[LDA on r2SCAN+rVV10 geometries] t-HfO₂ (101) slab in vacuum (P42/nmc, 5 cation layers), Miller indices referred to a 3.6 × 3.6 × 5.2 Å cell, 2 H₂O adsorbed per 45 Å² surface cell on each side (remark: the same calculation in r2SCAN+rVV10 missed its lab check; it may have no barrier to the lower form; only metastable): surface energy (mean of both faces, relative to the crystal and free H2O at 0 K) = 0.1 J/m², average adsorption energy E_ads per H₂O molecule, referenced to the clean slab (negative if favourable) = -1.881 eV
[LDA on r2SCAN+rVV10 geometries] free-standing (100) slab of monoclinic (P21/c) Hf₀.₅Zr₀.₅O₂ with 6 cation layers, layered Hf/Zr ordering, 2 adsorbed HCl per face, 27 Å² surface cell (remark: not checked against measurements): surface energy (mean of both faces, relative to the crystal and free HCl at 0 K) = -0.4 J/m², E_rel w.r.t. monoclinic P21/c bulk and HCl(g) at 0 K = -126.2 meV per cation, average adsorption energy E_ads per HCl molecule, referenced to the clean slab (negative if favourable) = -2.020 eV
[LDA on r2SCAN+rVV10 geometries] free-standing (100) slab of monoclinic (P21/c) ZrO₂ with 5 cation layers, clean surface (remark: not checked against measurements): surface energy (mean of both faces) = 2.1 J/m², excess energy over the monoclinic bulk crystal (space group P21/c) = 721.4 meV per cation, abs. face-to-face vacuum-level offset = 0.24 eV